{"formula": "SbMnSe3", "sg": "C2/m", "xc": "LDA", "largest spin moment on one atom [μB]": 2.594}
{"formula": "monoclinic Hf1 Mo1 O5", "sg": "C2/m, monoclinic", "case": "ordered Cm structure with 86% unlike-atom pairs", "xc": "PET-MAD-S 1.6 (machine-learned potential)", "bulk modulus [GPa]": 110}
{"formula": "monoclinic C2 Ge3", "sg": "Cm, monoclinic", "case": "(001) in-plane biaxial strain of +0.75%", "xc": "PBE", "volume [Å³/atom]": 14.3}
{"formula": "hexagonal hafnium(III) nitride", "sg": "P6₃/mmc, hexagonal", "case": "P = 5 GPa, initial space group P63/mmc", "xc": "LDA", "density of states within about 0.2 eV of the Fermi level [states/eV per atom]": 0.250}